Computed values

According to GAM, the (001) face of VTiSi4 in C2/m (7.1 Å thick film) has a DOS near EF (about ±0.2 eV) of 0.387 states/eV per atom.
At the r2SCAN+rVV10 level, CrAu8 in I4/mmm shows a DOS near EF (about ±0.2 eV) of 0.300 states/eV per atom, a spin polarization P close to the Fermi level of -11.10 % and a highest spin magnetic moment among all atomic sites of 3.974 Bohr magnetons.
At the LDA level, the (10-11) surface of IrPt3Ni3 in R-3 (11.0 Å film) shows a DOS near EF (about ±0.2 eV) of 1.827 states/eV per atom, a spin polarization P close to the Fermi level of -20.81 % and a highest spin magnetic moment among all atomic sites of 0.626 Bohr magnetons.
At the GGA-PBEsol level, the (10-10) face of Sn2AuSb in R-3m (4.8 Å thick film) shows a DOS near EF (about ±0.2 eV) of 0.342 states/eV per atom.